Computed values

At the r²SCAN level, Mn_Ru in rutile ruthenium(IV) oxide (substitution level 1/8) (remark: doubtful: the cells may be in different spin or electronic states, so their differences needn't come from the stated change) shows a ΔE_sub of -2.6 eV.